With optB86b-vdW, we obtain for Si2O3Cl2 (P321) a net spin moment of 0.00 Bohr magnetons per atom.
With r²SCAN+rVV10, we obtain for ScAs (P6$_3$/mmc) a net spin moment of 0.00 Bohr magnetons per atom.
With r²SCAN+rVV10, we obtain for CsY$_2$CuO$_4$ (P-6m2) a net spin moment of 0.00 Bohr magnetons per atom.
With r²SCAN, we obtain for PrNi2Si2 (I4/mmm) (remark: 4f moments left out) a net spin moment of 0.00 Bohr magnetons per atom.
With r²SCAN+rVV10, we obtain for LiYTe$_2$ (R-3m) a net spin moment of 0.00 Bohr magnetons per atom.
Calculations on ScPd3H (Pm-3m) with r²SCAN+rVV10 yield a net spin moment of 0.00 Bohr magnetons per atom.
With r²SCAN+rVV10, we obtain for NaTl$_2$CoCl$_6$ (Fm-3m) a net spin moment of 0.00 Bohr magnetons per atom.
With r²SCAN+rVV10, we obtain for GaZrTe (I4/mmm) a net spin moment of 0.00 Bohr magnetons per atom.
With r²SCAN, we obtain for Li$_2$MgGeO$_4$ (Pnma) a net spin moment of 0.00 Bohr magnetons per atom.
With r²SCAN, we obtain for TmPdAs (Pnma) (remark: 4f moments left out) a net spin moment of 0.00 Bohr magnetons per atom.
With r²SCAN, we obtain for CsNi$_2$As$_2$ (I4/mmm) a net spin moment of 0.00 Bohr magnetons per atom.
With r²SCAN, we obtain for ZrPdAu (Pnma) a net spin moment of 0.00 Bohr magnetons per atom.
Calculations on ThSi (Cmcm) with PBE yield a net spin moment of 0.00 Bohr magnetons per atom.
With r²SCAN, we obtain for KBaBN$_2$ (Cmcm) a net spin moment of 0.00 Bohr magnetons per atom.
With r²SCAN, we obtain for YNiSiH (P4/nmm) a net spin moment of 0.00 Bohr magnetons per atom.
Calculations on Mg$_2$Zr$_3$As$_5$ (C2/m) with r²SCAN yield a net spin moment of 0.00 Bohr magnetons per atom.